First-principles data

BaCuSn (#187), substitutional Ag impurity at the Cu site, substitution level 1/8 by PBEsol → near-Fermi-level density of states (DOS, window half-width ≈ 0.4 eV) 0.738 states/eV per atom